Computed values

[r²SCAN+rVV10] melt-quenched amorphous Al–Si–P–O (17.2 at.% Al, 11.2 at.% Si, 6.7 at.% P and 64.9 at.% O) (remark: a learned potential made the glass): Born effective charge averaged over Al atoms = 2.75 e, Born effective charge averaged over O atoms = -1.64 e, Born effective charge averaged over P atoms = 3.54 e, Born effective charge averaged over Si atoms = 3.20 e
[HSE06] melt-quenched amorphous Si–Al–O (24.3 at.% Si, 10.9 at.% Al and 64.9 at.% O) (remark: a learned potential made the glass): calculated Eg including tail states = 5.874 eV